Simulation summary

formula & symmetry & theory & remark & energy of mixing ΔE$_{mix}$ (reference states: TiB$_{2}$ and ScB$_{2}$, both in space group P6/mmm) [meV per atom] \\
\hline
ScTi2B6 & R-3m & r2SCAN & doubtful: it includes the strain energy of another functional's geometry & 11.76 \\